Calculated properties

When H scission step SiH3OC(CF3)(CHC(CF3)(O))* → SiH2OC(CF3)(CHC(CF3)(O))* + H* on the (211) facet of Ir is calculated with harmonic transition-state theory on RPBE//rev-vdW-DF2 (remark: a pose with a barely broken bond is lower; it probably has a faster way to split; the saddle is mainly another motion than the bond's breaking), the log10 of the reverse rate constant in s⁻¹ at 300 °C, per site at unit coverages is -1.0.